Br_S-doped cubic ZnS (F-43m) at 3.12% S-site occupancy (8.0×10^20 cm^-3), non-SOC calculation, ordered array of neutral impurities, host at its undoped r2SCAN lattice constants / TASK on r2SCAN geometries (remark: not checked against measurements) / calculated undoped host band gap 3.821 eV
rhenium-doped 2H-MoTe2 (P63/mmc) at a doping concentration of 1.6×10²¹ cm⁻³ (12.5% of Mo sites), bulk layered, fixed cell of the undoped crystal (r2SCAN+rVV10), periodic neutral dopants, C2v site, SOC excluded / HSE06 on r2SCAN+rVV10 geometries (remark: not checked against measurements) / calculated undoped host band gap 1.181 eV
thallium-doped GaP (F-43m) with a dopant concentration of 7.7×10²⁰ atoms/cm³ (3.12% of the gallium replaced), non-SOC calculation, ordered array of neutral impurities, host at its undoped r2SCAN lattice constants / LAK on r2SCAN geometries (remark: not checked against measurements) / calculated undoped host band gap 2.245 eV / calculated gap between occupied and unoccupied bands of the doped supercell at the sampled k-points 2.201 eV
InGaZnO4 in the R3m structure with 11.1% Se occupancy of the Ga positions (dopant density 1.4×10²¹ cm⁻³), layered Ga/Zn ordering, periodically repeated neutral impurities of C_s symmetry, r2SCAN lattice of the pure host crystal, spin-orbit coupling not included / HSE06 on r2SCAN geometries (remark: not checked against measurements) / calculated undoped host band gap 2.995 eV
4H-SiC (P63mc) with Te on 0.781% of the C sites (3.8×10²⁰ cm⁻³), periodic array of neutral dopants, site beside 4 Si (hexagonal), at the undoped r2SCAN lattice, site symmetry m, no spin-orbit coupling / TASK on r2SCAN geometries (remark: not checked against measurements) / calculated undoped host band gap 2.955 eV
AlAs (F-43m) with Te on 6.25% of the As sites (1.4×10²¹ cm⁻³), periodic array of neutral dopants, at the undoped r2SCAN lattice, no spin-orbit coupling / LAK on r2SCAN geometries (remark: not checked against measurements) / calculated undoped host band gap 2.167 eV
In2O3 (Ia-3) with Mo on 3.12% of the In sites (9.5×10²⁰ cm⁻³), periodic array of neutral dopants, site beside 6 O, at the undoped r2SCAN lattice, site symmetry -3, no spin-orbit coupling / TASK on r2SCAN geometries (remark: not checked against measurements) / calculated undoped host band gap 2.672 eV
iodine-doped ZnTe (F-43m) with a dopant concentration of 2.8×10²⁰ atoms/cm³ (1.56% of the tellurium replaced), neutral dopant repeated periodically, cell clamped at the dopant-free r2SCAN+rVV10 lattice, SO coupling ignored / r2SCAN meta-GGA (remark: not checked against measurements) / calculated undoped host band gap 1.861 eV
rhombohedral (R3m) InGaZnO4 in which 4% of the In is replaced by Sb ([Sb] = 4.9×10²⁰ cm⁻³), host crystal with unmixed Ga and Zn layers at its undoped r2SCAN lattice constants, regularly spaced neutral dopants, without spin-orbit effects / LAK on r2SCAN geometries (remark: not checked against measurements) / calculated undoped host band gap 1.980 eV / calculated gap between occupied and unoccupied bands of the doped supercell at the sampled k-points 0.683 eV
C-doped AlN (P63mc, 6.25% of Al sites substituted, 3.0×10²¹ cm⁻³), neutral dopants in periodic images, cell of undoped host at r2SCAN, C_s, no SOC / HSE06 on r2SCAN geometries (remark: not checked against measurements) / calculated undoped host band gap 5.584 eV
heavily S-doped 4H-SiC (P6_3mc) with 6.25% substitution on the C sublattice (3.0×10²¹ cm⁻³), periodic neutral impurity centers of 3m symmetry, hexagonal site with a first shell of 4 Si, pristine r2SCAN lattice vectors, non-SOC calculation / HSE06 on r2SCAN geometries (remark: not checked against measurements) / calculated undoped host band gap 3.137 eV
InGaZnO4 in the R3m structure with 11.1% Ce occupancy of the In positions (dopant density 1.4×10²¹ cm⁻³), host crystal with unmixed Ga and Zn layers at its undoped r2SCAN lattice constants, regularly spaced neutral dopants, without spin-orbit effects / TASK on r2SCAN geometries (remark: not checked against measurements) / calculated undoped host band gap 2.671 eV
crystalline AlAs (F-43m) containing 6.25 O_As impurities per hundred As sites (1.4×10²¹ cm⁻³), without spin-orbit coupling, r2SCAN cell size and shape kept as before doping, periodically spaced neutral dopants, local point group 3m / r2SCAN meta-GGA (remark: not checked against measurements) / calculated undoped host band gap 1.807 eV